Simulation summary

- BeAu4Se6 [R-3m]: GGA-PBE mass density 7.141 g/cm3, ⟨dNN⟩ 2.525 Å, cell length a 7.759 Å, unit cell dimension c 17.00 Å, mean bond length between the Se site and its 3 nearest neighbours 2.505 Å